Computed values

Crystal  Symmetry  Case  Method  Remark  Static dielectric constant  expt.
ordered Sr0.5Ca0.5SnO3  No. 26  -  DFT (r2SCAN)  -  16.0  -
Cs2AgAs  No. 63  +4.5% biaxial strain in the (001) plane, other dimensions held  DFT-PBEsol  doubtful  14.8  -
CaCdZn2S4  No. 38  -  DFT-PBEsol  -  9.0  -
hafnium dioxide (HfO2)  No. 31  -  DFT (r2SCAN)  -  20.5  HfO2 (phase not stated): static permittivity = 25 (bulk value)
CsKAgSb  No. 11  -  DFT (r2SCAN)  -  10.8  -
Mg3SeS2  No. 63  -  r2SCAN+D4  -  13.6  -
BaCaN12  Pm  -  DFT-PBEsol  -  8.9  -
Ba4ClF7  No. 6  -  DFT (r2SCAN)  -  11.9  -
ZnIn2GeO6  No. 146  -  DFT (r2SCAN)  -  14.7  -
K3Sc3Se2STe3  No. 8  +1.6% uniaxial strain along [100]  DFT (r2SCAN)  -  14.6  -
ordered Cs0.5K0.5NaS  No. 99  -  DFT-PBEsol  -  10.2  -
GeHfO4  No. 65  -  DFT-PBEsol  -  21.5  -
ordered NaGaTe0.5Se1.5  No. 5  -  DFT-PBEsol  -  10.0  -
ordered TiPtGe0.5Si0.5  No. 160  -  DFT-PBEsol  doubtful  23.5  -
ZnAlSbTe  No. 160  +2% uniaxial strain along [1-100]  DFT (r2SCAN)  -  11.3  -
RbScCdBr6  No. 149  -  DFT (r2SCAN)  -  7.2  -
AgPbSeF  P4/nmm  -1.5% biaxial strain in the (001) plane, other dimensions held  DFT-PBEsol  -  46.5  -
HfZr2O6  No. 8  -  DFT-PBEsol  -  22.6  -
hexagonal InGaO3  -  -  DFT-PBEsol  doubtful: the differences between the cells may be largely numerical noise or rounding  12.8  -
KGeO6I  No. 149  +1.2% uniaxial strain along [1-100]  DFT-PBEsol  -  7.6  -
Sr4O2SBr2  No. 12  -  DFT (r2SCAN)  -  11.5  -
Ba2HgO2Br2  C2/m  +2.4% uniaxial strain along [001], other dimensions held  DFT-PBEsol  -  11.5  -
YAl3O6  No. 146  +2.25% uniaxial strain along [0001]  DFT (r2SCAN)  -  13.5  -
SrAc2S2H4  I4/mmm  -  r2SCAN+D3(BJ)-ATM  -  13.0  -